scandium monoxide (ScO) in R-3m, (11-20) face, film 13.1 angstroms in thickness by DFT-r2SCAN -> surface energy 1.22 J/m²
MgCd2S3 in Immm, (010) surface, 10.7 Å film by rev-vdW-DF2 (remark: doubtful: it includes the strain energy of another functional's geometry) -> surface energy 0.54 J/m²
Al1 Zn1(110) surface in P4/mmm, film 11.9 angstroms in thickness by SevenNet-l3i5 (machine-learned potential) -> surface energy 0.72 J/m²
Bi1 Sc5 Te4(010) surface in Immm, film 11.7 angstroms in thickness by SevenNet-l3i5 (machine-learned potential) -> surface energy 0.16 J/m²
NiAs-type TiSe in P63/mmc, (11-20) surface, 6.7 Å film by DFT-r2SCAN -> surface energy 0.91 J/m²
aluminum oxide (Al2O3) in P63/mmc, (10-10) face, film 10.5 angstroms in thickness by DFT-r2SCAN -> surface energy 1.69 J/m² [observed: Al2O3 (phase not stated): mean surface energy = 0.9 J/m²]
ScZrPtPd in F-43m, (110) surface, 9.3 Å film by WC (remark: doubtful: it includes the strain energy of another functional's geometry) -> surface energy 1.42 J/m²
BeP2 in P21/c, (001) surface, 10.3 Å film by PET-OMAD-S+D3(BJ) (machine-learned potential) -> surface energy 1.60 J/m²